Calculated properties

Q: What does DFT-r2SCAN give for SnNi15Hf4 (space group No. 123)?
A: The net magnetic moment μ is 0.0 Bohr magnetons per atom.

Task: estimate the DFT-HSE06 result for Pb2PdSn3O12 (space group Cmmm).
Answer: theoretical energy gap including spin-orbit interaction 2.03 eV